First-principles data

At the r2SCAN level, Cu3CsO2 in #164 (remark: another defect is cheaper) shows a formation energy E_f of the most favorable swap defect between two different elements of 2.64 eV.
At the r2SCAN level, Ga3Fe3Mn2 in #12 (elements: metals) shows a formation energy E_f of the most favorable swap defect between two different elements of -0.14 eV.
At the r2SCAN level, Ti2NbAl in Cmcm shows a formation energy E_f of the most favorable swap defect between two different elements of 0.21 eV.
According to r2SCAN, AlTi2O in #194 has a formation energy E_f of the most favorable swap defect between two different elements of 1.62 eV.
According to r2SCAN, Al3OsY10 in #194 has a formation energy E_f of the most favorable swap defect between two different elements of 0.65 eV.
At the r2SCAN level, Sc2MnSe4 in #227 shows a formation energy E_f of the most favorable swap defect between two different elements of 1.06 eV.
At the r2SCAN level, RhSb in Pnma (remark: another defect is cheaper) shows a formation energy E_f of the most favorable swap defect between two different elements of 6.05 eV.
According to r²SCAN+rVV10, InBi3S6 in #160 has a formation energy E_f of the most favorable swap defect between two different elements of 0.06 eV.
At the r2SCAN level, CaSb2Te4 in R-3m shows a formation energy E_f of the most favorable swap defect between two different elements of -0.05 eV.
At the r2SCAN level, Ir2Ho2Si in #15 shows a formation energy E_f of the most favorable swap defect between two different elements of 1.10 eV.
At the r2SCAN level, Al2Ru3Ge4 in #63 shows a formation energy E_f of the most favorable swap defect between two different elements of 0.20 eV.
According to r²SCAN+rVV10, ordered Mg0.2Zn0.8Te in #82 (elements: metals) has a formation energy E_f of the most favorable swap defect between two different elements of 0.02 eV.
At the r2SCAN level, CdAg2SiS4 in #7 (elements: metals) shows a formation energy E_f of the most favorable swap defect between two different elements of 0.23 eV.
At the r2SCAN level, ordered In0.5Ga0.5As0.5P0.5 in #160 shows a formation energy E_f of the most favorable swap defect between two different elements of -0.45 eV.
At the r²SCAN+rVV10 level, BiSbTe3 in #160 shows a formation energy E_f of the most favorable swap defect between two different elements of -0.03 eV.
According to r2SCAN, Ni3MnZrSc in #160 has a formation energy E_f of the most favorable swap defect between two different elements of -0.04 eV.
According to r2SCAN, NiAs-type NiBi in P63/mmc (remark: another defect is cheaper) has a formation energy E_f of the most favorable swap defect between two different elements of 3.71 eV.
At the r2SCAN level, Hf6ZnN3 in #11 shows a formation energy E_f of the most favorable swap defect between two different elements of 3.40 eV.
At the HSE06 level, Pa3LiO8 in #139 (elements: metals) shows a formation energy E_f of the most favorable swap defect between two different elements of 1.15 eV.
According to r2SCAN, GdTiSbO6 in P312 has a formation energy E_f of the most favorable swap defect between two different elements of -0.25 eV.
According to r2SCAN, RhDySb in #62 (remark: another defect is cheaper) has a formation energy E_f of the most favorable swap defect between two different elements of 3.13 eV.
At the r2SCAN level, AlCo3Mn2 in #164 (elements: metals) shows a formation energy E_f of the most favorable swap defect between two different elements of 0.05 eV.
At the r2SCAN level, MoAlSi in P3212 shows a formation energy E_f of the most favorable swap defect between two different elements of 0.13 eV.
At the r2SCAN level, AlCuSc in #74 shows a formation energy E_f of the most favorable swap defect between two different elements of 0.06 eV.